1. elementary step HCOOH(ad) → COOH(ad) + H(ad) on acac-modified Ir(211) (ligand density 1.6 nm⁻²), 1.82 nm² cell, acac: acetylacetonate: harmonic transition-state theory on rev-vdW-DF2 (remark: this method missed its lab check on clean surfaces' barriers; the layer has a lower arrangement that the search missed; counts from the reactant's rearranged layer; the top may be too high, as its layer is in a higher form than the reactant's; the search may have missed a lower arrangement of the layer; any barrier to entering the layer is left out) log10 of the reaction probability per collision from the gas (300 °C, if the layer doesn't block it) 0.0
2. surface reaction CH3CH2OH_ads → CH3CH2O_ads + H_ads on Ru(0001) with 4.9 × 10¹⁴ cm⁻² of preadsorbed C2H5, surface cell area 1.02 nm²: harmonic transition-state theory on RPBE//rev-vdW-DF2 (remark: the layer has a lower arrangement that the search missed; the layer rearranges into a lower form than its reference; the search may have missed a lower arrangement of the layer; any barrier to entering the layer is left out) log10 of the reaction probability per collision from the gas (300 °C, if the layer doesn't block it) -12.4
3. dissociation HCHO* → HCO* + H* on the Mo(110) surface precovered with 1.1 toluene molecules per nm², surface cell area 1.75 nm²: harmonic transition-state theory on rev-vdW-DF2 (remark: this method missed its lab check on clean surfaces' barriers; any barrier to entering the layer is left out) log10 of the reaction probability per collision from the gas (300 °C, if the layer doesn't block it) 0.0